Computed values

## AgZr3 in P63/mmc
r2SCAN+rVV10 results
G-modulus: 25.5 GPa
E-modulus: 70.5 GPa